First-principles data

According to DFT (r2SCAN), Nb5N2 (P21) has a total magnetic moment per atom of 0.0 μ_B/atom.
At the DFT (r2SCAN) level, PbZrO3 (R3c) shows a total magnetic moment per atom of 0.0 μ_B/atom.
According to r2SCAN+rVV10, HfGeAs2 (Cmcm) has a total magnetic moment per atom of 0.0 μ_B/atom.
At the SCAN level, NaCl-type lanthanum monotelluride shows a total magnetic moment per atom of 0.0 μ_B/atom.
At the r2SCAN+U+rVV10 level, CoInF7 (C2221) (remark: the magnetic order is undecided) shows a total magnetic moment per atom of 0.1 μ_B/atom.
At the r2SCAN+rVV10 level, HfP2Se7 (C2) shows a total magnetic moment per atom of 0.0 μ_B/atom.
At the DFT (r2SCAN) level, Ba2Al2Te5 (Pc) shows a total magnetic moment per atom of 0.0 μ_B/atom.
At the DFT (r2SCAN) level, TiMoSi2 (P21) shows a total magnetic moment per atom of 0.0 μ_B/atom.